Computed values

At the B2GP-PLYP-D3(BJ)//ωB97X-D3(BJ) level, gaseous AlCpH (name: (cyclopentadienyl)hydridoaluminium) (remark: not checked against measurements) shows an IE_v of 6.43 eV, a first adiabatic ionization energy of 5.32 eV, a vertical electron affinity (VEA) of 0.21 eV, an adiabatic electron affinity (rearranged anion) of 1.13 eV and a VDE of the anion after isomerisation of 1.96 eV.

At the ωB97M-V//ωB97X-D3(BJ) level, gaseous Al(Me-amd) (name: (N,N'-dimethylacetamidinato)aluminium) (remark: not checked against measurements) shows an IE_v of 6.92 eV and a first adiabatic ionization energy of 6.62 eV.

At the CCSD(T)//ωB97X-D3(BJ) level, gaseous TeMe(CF3) (name: methyl(trifluoromethyl)tellurium) (remark: not checked against measurements) shows an IE_v of 8.80 eV, a first adiabatic ionization energy of 8.66 eV, an adiabatic electron affinity (AEA) of 0.44 eV and a negative-ion vertical detachment energy of 1.52 eV.

At the ωB97M-V//ωB97X-D3(BJ) level, gaseous SiF2(NHtBu) (name: (tert-butylamido)difluorosilicon) (remark: not checked against measurements) shows an IE_v of 8.19 eV, a first adiabatic ionization energy of 6.92 eV, a vertical electron affinity (VEA) of 0.96 eV, an adiabatic electron affinity (AEA) of 1.86 eV and a negative-ion vertical detachment energy of 2.64 eV.